DFT results

| Formula | Space group | Method | Result |
|---|---|---|---|
| Cu2PuSi2 | I4/mmm | r2SCAN | size of the spin moment per plutonium atom with spin-orbit interaction included 4.63 μB |
| Ca2Ir2Sb | C2/c | r2SCAN | 5d orbital population per Ir atom (occupied states) 8.4; occupied Ir 5d band centre relative to EF -2.44 eV; 5s orbital population per Sb atom (occupied states) 1.7; occupied Sb 5s band centre relative to EF -10.24 eV; 5p orbital population per Sb atom (occupied states) 3.8; occupied Sb 5p band centre relative to EF -3.97 eV |
| BaAl4Se7 | Pmn21 | r2SCAN+rVV10 | energy above the hull (EAH) 12 meV/atom; crystal binding energy relative to isolated atoms 4.30 eV per atom; calculated density 4.25 g/cm3 |
| LaRhGa | Pnma | r2SCAN | ε2^inter(0.5 eV) 53; ε2^inter(0.75 eV) 33; ε2^inter(1 eV) 30; ε2^inter(1.25 eV) 26; ε2^inter(1.5 eV) 21; ε2^inter(2 eV) 21 |
| GaZnEr | P6_3/mmc | r2SCAN | ⟨q_Bader⟩(Er) 1.52 e; ⟨q_Bader⟩(Zn) -0.53 e; ⟨q_Bader⟩(Ga) -0.99 e |
| C5H13NO | P2_1/c | r2SCAN+rVV10 | hole effective mass at 17 degrees from the crystallographic c direction 5.3 mₑ; effective hole mass along a direction tilted 17° from the normal to the b–c plane 11 mₑ; hole effective mass along the b axis 47 mₑ |
| Ga2CuIr2MnV2 | P-4m2 | r2SCAN | mean V Bader volume 9.7 Å^3; mean Mn Bader volume 11.3 Å^3; mean Ir Bader volume 20.6 Å^3; mean Cu Bader volume 11.8 Å^3; mean Ga Bader volume 11.9 Å^3 |
| ScRbF4 | Cmcm | r2SCAN | computed bandgap 6.91 eV |
| Ba6PoO8 | Fm-3m | r2SCAN | E(VB) − E(VB−1) 0.76 eV |
| V2GdK2RbO8 | P-3m1 | HSE06 | computed minimum direct band gap 5.05 eV |
| ordered Zr3In0.5Ga0.5 | Pm-3 | r2SCAN | smallest zirconium–zirconium separation d_min 2.75 angstrom; nearest-neighbour bond length d(Zr–Ga) 3.11 angstrom; nearest-neighbour bond length d(Zr–In) 3.12 angstrom |
| Fe3MnLi4O8 | C2/m | r2SCAN+U shifted to the HSE06 gap | refractive index at 589 nm in a direction 7° from the a axis 2.02; refractive index at 589 nm approximately along c* 2.36; refractive index along the b axis at 589 nm 2.45 |
| ruthenium monosulfide (RuS) | P4/nmm | r2SCAN+rVV10 | 11 component of the elastic stiffness tensor in Voigt notation 191 GPa; 12 component of the elastic stiffness tensor in Voigt notation 167 GPa; 13 component of the elastic stiffness tensor in Voigt notation 30.2 GPa; 33 component of the elastic stiffness tensor in Voigt notation 36.4 GPa; 44 component of the elastic stiffness tensor in Voigt notation 13.5 GPa; 66 component of the elastic stiffness tensor in Voigt notation 159 GPa |
| Ge2TeS2 | Cc | r2SCAN+rVV10 | electron DOS effective mass 2.6 mₑ; electron effective density of states (Nc) at room temperature 1e+20 per cm³; ΔE to next CB 0.00 eV; effective mass of holes 1.2 mₑ; hole DOS mass mdh 1.8 mₑ; hole effective density of states (Nv) at room temperature 6.1e+19 per cm³ |
| Ca4SiBi | C2/c | r2SCAN | nearest-neighbour bond length d(Ca–Si) 3.04 angstrom; nearest-neighbour bond length d(Ca–Bi) 3.31 angstrom |
| Sn3ZnY4 | Pmm2 | r2SCAN | principal component of the electric field gradient at the zinc site 2.00 ×10²¹ V/m²; EFG asymmetry parameter η at the Zn site 0.24; absolute value of the nuclear quadrupole coupling constant of zinc 5.91 MHz; highest NQR transition frequency for Zn 1.75 MHz |
| Sr5Ba2 | C2/m | r2SCAN | volume per atom 58.3 Å³/atom |
| SnAl4Zn3Ca2 | P-4m2 | r2SCAN | ⟨q_Bader⟩(Ca) 1.37 e; ⟨q_Bader⟩(Zn) -1.36 e; ⟨q_Bader⟩(Al) 0.67 e; ⟨q_Bader⟩(Sn) -1.36 e |
| PdLiRbF6 | P312 | r2SCAN | in-plane electron effective mass m*ab 16 mₑ; electron effective mass along c 37 mₑ |
| Na2PaSe3 | C2/m | r2SCAN+rVV10 | volume per atom 26.2 Å³/atom |
| Cs4Cu3F10 | C2 | r2SCAN | hole effective density of states (Nv) at room temperature 4.1e+20 per cm³; energy offset ΔE to the next same-spin valence band 0.37 eV; magnitude of the VBM offset between spin channels 0.67 eV |
| CaZnGe | P-6m2 | r2SCAN | L* 78; a* value -5; b* (CIELAB color) 7; CIELAB chroma C* 9 |
| Sr3SeO6 | R-3 | r2SCAN | principal component of the electric field gradient at the selenium site -0.026 ×10²¹ V/m²; EFG asymmetry parameter η at the Se site 0.00; principal component of the electric field gradient at the oxygen site 13.9 ×10²¹ V/m²; EFG asymmetry parameter η at the O site 0.13; absolute value of the nuclear quadrupole coupling constant of oxygen 8.58 MHz; highest NQR transition frequency for O 2.56 MHz |
| Ga3Zn3Nb2 | Pmmm | r2SCAN | 4d orbital population per Nb atom (occupied states) 4.9; occupied Nb 4d band centre relative to EF -2.88 eV; 3d orbital population per Zn atom (occupied states) 9.9; occupied Zn 3d band centre relative to EF -8.17 eV; 4s orbital population per Ga atom (occupied states) 1.1; occupied Ga 4s band centre relative to EF -7.71 eV |